First-principles data

* TiNbPd2 (space group P4/mmm): PBEsol V/N 15 Å³ per atom
* CaAlGa3O7 (space group P1): HSE06 V/N 13 Å³ per atom
* LiYPtSn (space group F-43m): PBEsol on HSE06 bands + SOC isotropically averaged electron mobility μe at 300 K 32.75 cm² V⁻¹ s⁻¹, μp at 300 K (isotropic average) 200.8 cm² V⁻¹ s⁻¹
* BeCu2SnTe4 (space group I-4), -1.6% uniaxial strain parallel to [100]: PBEsol strain-induced change in total energy 0.964 meV per atom, applied uniaxial stress (σ > 0 for tension) -0.718 GPa
* Li3AsSe3S (space group Cm): r2SCAN (remark: doubtful) conduction-band effective mass 0.98 m_e
* GaAlP2 (space group Pmm2): LDA (remark: doubtful: it includes the strain energy of another functional's geometry) enthalpy of formation -0.5 eV per atom
* BaSrPtZn (space group R3m): vdW-DF-cx V/N 34 Å³ per atom
* K2PbGeBr6 (space group R3), at 3 GPa: PET-MAD-S 1.6 (machine-learned potential) (remark: doubtful) lowest q = 0 optical phonon frequency ν_opt (minus sign if imaginary) 18.04 cm-1
* YCu4Zn2 (space group I4/mmm): r²SCAN+rVV10 enthalpy of formation -0.2 eV per atom
* CaPbGa2O5 (space group Cm): PBEsol mean separation ⟨d⟩ between calcium and its 7 closest neighbors 2.480 Å, mean separation ⟨d⟩ between lead and its 7 closest neighbors 2.564 Å
* Zr3C (space group R-3c): r2SCAN e-ph resistivity at 300 K (I ∥ ab) 116.2 μΩ cm, c-axis electron-phonon resistivity at 300 K 85.99 μΩ cm, EPC constant λ 0.698, electron mean free path λ (300 K) 2.066 nm
* Cd2GeSn3Se6 (space group C2/m): r2SCAN (remark: doubtful: the cell and its end members may not have kept one structure) E_mix (ref. CdSnSe2 and GeSnSe2, both P4/mmm) 5.843 meV per atom